amorphous InGaZnO4 of low density (5.24 g/cm³), Ga atom (bonded to 4 O; 2.49 Å from the defect) at interstitial H (charge -1; as H on metal; nearest metals Ga at 1.6 Å, Ga at 2.5 Å, In at 2.7 Å, Ga at 3.2 Å and Ga at 3.8 Å) by HSE06 on r²SCAN geometries (remark: such values missed their lab check; a learned potential made the glass; usually not the lowest form at this charge) -> C_Q(⁷¹Ga) 14.4 MHz
Ga2O3 (amorphous), Ga atom (bonded to 4 O; to 5 O without the defect; 3.38 Å from the defect) at an O vacancy (charge 0; the missing O was bonded to 4 Ga; nearest metals Ga at 1.4 Å, Ga at 2.0 Å, Ga at 2.1 Å, Ga at 2.2 Å and Ga at 3.4 Å) by LAK on r²SCAN geometries (remark: such values missed their lab check; a learned potential made the glass) -> C_Q(⁷¹Ga) -20.2 MHz